Simulation summary

With WC, we obtain for cubic LaAlO3 an optical absorption threshold at 10 per micron of 4.554 eV, a reflectivity R(λ = 589 nm) of 15.28 %, a n(589 nm) of 2.284, a k (589 nm) of 0.000, a n(193 nm) of 2.576 and a k (193 nm) of 0.575. When LaAlO3 (phase not stated) is measured, the refractive index is 4.98 (at 299792 nm, at 1 THz).
With hybrid DFT (HSE06), we obtain for Ga2AlInPAs3 (Pm) (1 + 1 superlattice) an avg. distance from Al to its 4 NNs of 2.437 Å and an avg. distance from In to its 4 NNs of 2.588 Å.
With DFT (r2SCAN), we obtain for CoTeS (Pmn2_1) a volume per atom of 18.3 A^3/atom.
Calculations on K2ZnCdF6 (P4/mmm) (2/2 SL) with HSE06@PBE yield a calculated bandgap energy of 4.91 eV.
Calculations on CaLaCu2Si4 (Amm2) with hybrid DFT (HSE06) yield a volume per atom of 18.3 A^3/atom.
Calculations on CuRu4 (C2/m) with PET-OMAD-S (machine-learned potential) yield a Debye temperature derived from elastic moduli of 467.5 K.
Calculations on Ga2GeTe (R-3m) with PET-OMat-S (machine-learned potential) yield a volume per atom of 22.5 A^3/atom.
With PBEsol+DMFT, we obtain for MoSi (Pnma) a largest lasting magnetic moment of any d shell in the paramagnetic regime of 0.022 Bohr magnetons, a largest equal-time local magnetic moment of any d shell of 1.757 Bohr magnetons and a mass enhancement m*/m of 1.120.
With PET-OMat-S (machine-learned potential), we obtain for MgCoNiIn (F-43m) a volume per atom of 14.5 A^3/atom.
Calculations on an atomically thin sheet of Sc2Se3 (two monolayers in the same orientation, selenium above scandium) with r2SCAN+D3(BJ) yield a bilayer binding energy of 0.289 J/m².
Calculations on HfTiV4Mo2N4 (Pmm2) (1/1 SL) with DFT (PBEsol) yield a ΔHf of -0.92 eV/atom.
With DFT (PBEsol), we obtain for CrMoB (P4/nbm) (2/2 SL) a calculated bandgap energy of 0.00 eV.